Computed values

COOH* decomposition to CO* and OH* over the N-terminated (10-11) facet of epsilon-TaN by RPBE//rev-vdW-DF2 => reaction barrier measured from the adsorbed reactant 0.74 eV
elementary step CCHCHCHCO* + * → CCHCCHCO* + H* on Co(0001) by rev-vdW-DF2 (remark: this method missed its lab check) => reaction barrier measured from the adsorbed reactant 0.58 eV